DFT results

| formula | symmetry | case | method | remark | electron work function [eV] |
|---|---|---|---|---|---|
| (100)-oriented PbSi2Ge3 surface | #119 | 8.2 Å film | DFT (LDA) | - | 4.8 |
| Sn2GeS2Se3Te | - | sheet | PBE+D3(BJ) | doubtful | 5.4 |